Computed values

- cubic InP in #216, potassium at an interstitial site, in the most stable geometry along its diffusion pathway: HSE06 (remark: the same calculation in r2SCAN missed its lab check) Ω_rel for q = +1 with EF at the valence-band maximum 26.1 Å^3, relaxation volume for q = +1, EF at the CBM 40.3 Å^3
- amorphous oxide of In and Zn in the atomic ratio 2:1, In atom (bonded to 6 O; 2.68 Å from the defect) at interstitial H (charge +1; as a hydroxyl; nearest metals Zn at 2.3 Å, In at 2.6 Å, In at 2.7 Å, In at 2.7 Å and In at 2.8 Å): HSE06 on r2SCAN geometries (remark: such values missed their lab check, which had only other elements; a learned potential made the glass; the structure isn't a minimum in HSE06) ¹¹⁵In quadrupolar coupling constant C_Q -162 MHz
- ZnO in #186, N on O's site at the threading mixed (a+c) dislocation, b = (1/3)⟨11-23⟩, u = [0001], gliding on (1-100), lowest-energy core of those found, linear defect density 1/(10.4 Å): HSE06 on r2SCAN geometries (remark: the same calculation in r2SCAN missed its lab check in Si; the core shifts or is rebuilt, so it depends on the defects' spacing; may not be converged with the cell's size) dislocation binding energy for a Fermi level 0.14 eV above the valence band maximum, positive if attractive 3.23 eV, dislocation binding energy for a Fermi level 2.45 eV above the valence band maximum, positive if attractive 0.34 eV
- hydroxylated (-111) surface of monoclinic HfO₂ with 2.3 terminal and 2.3 bridging OH groups per nm², C atom (bonded to N and 3 C; one of 2 alike) of intact adsorbed W(NtBu)2(NMe2)2, coverage = 0.57/nm2: HSE06 ΔSCF on r2SCAN+rVV10 geometries (remark: not checked against measurements; at best metastable, as a reacted form is lower) core-level C 1s binding-energy shift (relative to C bonded to N and 3 C in gaseous W(NtBu)2(NMe2)2) 0.10 eV